Calculated properties

1. amorphous Ga-Zn oxide (Ga:Zn = 5:1), O atom (neighbours Ga at 1.86 Å (which has 4 O), Ga at 1.90 Å (4 O), Ga at 1.97 Å (3 O); 2.76 Å from the defect) at an O vacancy (charge +1; the missing O was bonded to 2 Ga and 1 Zn; nearest metals Ga at 1.8 Å, Zn at 2.0 Å, Ga at 2.7 Å, Ga at 3.2 Å and Ga at 3.7 Å): HSE06 on r²SCAN geometries (remark: not checked against measurements; a learned potential made the glass; this form is never the stable one in HSE06) isotropic ¹⁷O hyperfine coupling -83.0 MHz, principal ¹⁷O hyperfine value (smallest in size) -69.0 MHz, principal ¹⁷O hyperfine value (middle in size) -69.0 MHz, principal ¹⁷O hyperfine value (largest in size) -111 MHz
2. tetragonal O3SrTi, titanium-site magnesium (Mg_Ti), charge -1, spin 1/2, about C1 symmetry, nucleus: O with 2 Ti at 1.98 to 2.11 Å and 3 Sr at 2.68 to 2.79 Å, 2.38 Å from the atom with the most spin: DD-PBE0 on HSE06 geometries (remark: this charge is never the stable one; some of the distortion may be the host's own) isotropic ¹⁷O hyperfine coupling a -37.8 MHz, axial ¹⁷O hyperfine coupling b (A∥ = a + 2b) -66.8 MHz, quadrupole coupling eQVzz/h of ¹⁷O -7.20 MHz, net spin on the atom (in its Voronoi cell) 0.424 electrons